First-principles data

r2SCAN predicts that the 15 O atoms (those within 4 Å of the defect) at an O vacancy holding one H (charge +1; as H on metal; the missing O was bonded to 3 In and 1 Zn; nearest metals In at 2.1 Å, In at 2.2 Å, Zn at 2.2 Å, In at 2.4 Å and Ga at 2.9 Å) in amorphous InGaZnO_x (In/Ga/Zn molar ratio 3/1/1) (remark: not checked against measurements; a learned potential made the glass; without the cell's charged background, about 0.2 eV higher per unit of positive charge) has a site-averaged initial-state O 1s CLBE shift relative to the same sites without the defect of 0.18 eV.